Ca3Ag2Ga [P4/mmm]
functional: PET-MAD-S 1.6 (machine-learned potential)
modulus of rigidity (Hill average): 21.85 GPa
VRH Young's modulus: 55.90 GPa
single-crystal elastic constant C11: 61.53 GPa
single-crystal elastic constant C12: 30.43 GPa
single-crystal elastic constant C13: 33.06 GPa
single-crystal elastic constant C33: 64.35 GPa